Crystal & System & Method & Remark & Result \\
\hline
initially bare monoclinic HfO2(-111), then modified (O replaced by 2 Cl: 3.1 per nm²) & recoil ejection of Hf from the surface, kick along the outward normal to the Hf atom, which has 5 Hf-O and 1 Hf-Cl bonds to the surface and lies 2.63 Å below the highest atom, 1.31 nm² cell at 0 K & PBEsol on r²SCAN geometries & not checked against measurements & unrelaxed binding energy of Hf (cost of removal as a neutral atom, all atoms fixed) 23.80 eV \\
(110) surface of molybdenum, initially bare, with 7.2 bromine atoms added per square nanometer & recoil ejection of MoBr2 from the surface, kick along the outward normal to the group MoBr2 as a whole with ligands that it shared with its neighbours, which has 10 Mo-Mo and 4 Br-Mo bonds to the surface and whose Mo lies 2.08 Å below the highest atom, 0.84 nm² cell at 0 K & r2SCAN & this method missed its lab check on differences between elements' cohesive energies & E_removal (neutral MoBr2 to infinite separation, unrelaxed) 9.48 eV \\
fluorinated α-Al2O3(0001), with 15.3 bridging F per nm², then modified (O replaced by 2 F: 0.7 per nm²) & recoil ejection of AlF from the surface, kick along the outward normal to the group AlF as a whole with ligands that it shared with its neighbours, which has 2 Al-O, 3 Al-F and 1 F-Al bonds to the surface and whose Al lies 3.50 Å below the highest atom, 1.37 nm² cell at 0 K & RPBE on r²SCAN geometries & not checked against measurements & E_removal (neutral AlF to infinite separation, unrelaxed) 11.92 eV \\
H-saturated Si(110) (one H per surface Si) after addition of 9.6 H/nm² & recoil ejection of H from the surface, kick along the outward normal to the H atom, which has 1 H-Si bond to the surface and is outermost, 1.25 nm² cell at 0 K & RPBE on r²SCAN geometries & the same calculation in r2SCAN missed its lab check on differences between elements' cohesive energies & unrelaxed binding energy of H (cost of removal as a neutral atom, all atoms fixed) 3.60 eV \\
OH/H-terminated AlN(10-10) surface, with one OH atop every topmost Al and one H atop every topmost N & recoil ejection of N from the surface, kick along the outward normal to the N atom, which has 4 N-Al bonds to the surface and lies 3.08 Å below the highest atom, 0.93 nm² cell at 0 K & RPBE on r²SCAN geometries & not checked against measurements & unrelaxed binding energy of N (cost of removal as a neutral atom, all atoms fixed) 10.89 eV \\
Cl-covered Si0.5Ge0.5(100)(2×1) (two Cl per dimer, one on each atom) & recoil ejection of SiCl from the surface, kick 25° from the outward normal at a random open azimuth to the group SiCl as a whole, which has 3 Si-Ge bonds to the surface and whose Si lies 2.03 Å below the highest atom, 1.22 nm² cell at 0 K & PBEsol on r²SCAN geometries & not checked against measurements & E_removal (neutral SiCl to infinite separation, unrelaxed) 5.48 eV \\
(111) surface of aluminum, initially bare, with 1.2 chlorine atoms added per square nanometer & recoil ejection of Cl from the surface, kick along the outward normal to the Cl atom, which has 1 Cl-Al bond to the surface and is outermost, 0.83 nm² cell at 0 K & RPBE on r²SCAN geometries & the same calculation in r2SCAN missed its lab check on differences between elements' cohesive energies & unrelaxed binding energy of Cl (cost of removal as a neutral atom, all atoms fixed) 3.29 eV \\
(110) surface of tungsten, initially bare, with 21.2 hydrogen atoms added per square nanometer & recoil ejection of WH from the surface, kick along the outward normal to the group WH as a whole with ligands that it shared with its neighbours, which has 10 W-W, 3 W-H and 1 H-W bonds to the surface and whose W lies 1.21 Å below the highest atom, 0.85 nm² cell at 0 K & r²SCAN+rVV10 on r²SCAN geometries & the same calculation in r2SCAN missed its lab check on differences between elements' cohesive energies & E_removal (neutral WH to infinite separation, unrelaxed) 11.87 eV \\
bare In0.5Ga0.5As(110) & recoil ejection of In from the surface, kick 50° from the outward normal at a random open azimuth to the In atom, which has 3 In-As bonds to the surface and lies 0.71 Å below the highest atom, 1.46 nm² cell at 0 K & r2SCAN & not checked against measurements & unrelaxed binding energy of In (cost of removal as a neutral atom, all atoms fixed) 5.33 eV \\
reconstructed, unterminated β-Si3N4(0001) slab & recoil ejection of Si from the surface, kick 50° from the outward normal at a random open azimuth to the Si atom, which has 3 Si-N bonds to the surface and lies 0.66 Å below the highest atom, 1.50 nm² cell at 0 K & r2SCAN & not checked against measurements & unrelaxed binding energy of Si (cost of removal as a neutral atom, all atoms fixed) 13.12 eV \\
bare bixbyite In2O3(111) & recoil ejection of O from the surface, kick 25° from the outward normal at a random open azimuth to the O atom, which has 3 O-In bonds to the surface and is outermost, 1.78 nm² cell at 0 K & r²SCAN+rVV10 on r²SCAN geometries & not checked against measurements; not converged with the k-mesh & unrelaxed binding energy of O (cost of removal as a neutral atom, all atoms fixed) 6.03 eV \\
monoclinic ZrO2(001) fluorinated with 7.5 bridging F/nm² & recoil ejection of ZrF from the surface, kick along the outward normal to the group ZrF as a whole with ligands that it shared with its neighbours, which has 4 Zr-O, 1 Zr-F and 1 F-Zr bonds to the surface and whose Zr lies 1.14 Å below the highest atom, 1.07 nm² cell at 0 K & HSE06 on r²SCAN geometries & not checked against measurements & E_removal (neutral ZrF to infinite separation, unrelaxed) 19.95 eV \\